TaPt2 (space group Immm) was studied in HSE12s, where its calculated band-gap energy equals 0.00 eV.

Within GW (G₀W₀@r2SCAN), SnSi2O6 (space group No. 46) is found to have a calculated band-gap energy of 6.38 eV.

Within HSE, Zr4C3O (space group No. 65) (at the lattice parameters of Ti4C3O) is found to have a calculated band-gap energy of 0.00 eV.

Within r2SCAN0, Al3P2As (space group No. 21) (pressurized to 4.5 GPa) is found to have a calculated band-gap energy of 2.78 eV.